trigonal Sn₃Sc₂N₄ (space group P3m1, No. 156)
functional: r2SCAN+rVV10
ΔEf: -0.94 eV per atom